Calculated properties

[optB86b-vdW] cesium manganese selenide (Cs2Mn3Se4) in Ibam, No. 72 (remark: not the ground state): maximum spin magnetic moment on a single atom = 4.285 μB
[HSEsol] chalcopyrite MgGeP2, nitrogen replacing phosphorus, 1 in 16: computed largest eigenvalue gap in the neighborhood of the Fermi level = 1.805 eV, computed highest occupied to lowest unoccupied eigenvalue gap = 1.805 eV [experiment: undoped MgGeP2 (sphalerite, F-43m): band gap 2.0 eV]